Ba2ZnO3 (Pnma) by PBEsol -> average electron effective mass 0.33 m_e
Pt5In (P-62m), -0.8% biaxial strain in the (0001) plane by PBEsol -> density of states N(E) averaged over approximately E_F ± 0.2 eV 1.075 states/eV per atom, total energy per atom referenced to zero strain 2.136 meV atom⁻¹, half-trace of the in-plane stress tensor (compression negative) -2.624 GPa
tantalum nickel phosphide (TaNiP) (P63/mmc) by PBEsol -> intrinsic resistivity at 300 K 80.6 micro-ohm cm
InGa2NAs2 (Cm) by PET-OMat-S (machine-learned potential) -> bulk modulus K 71 GPa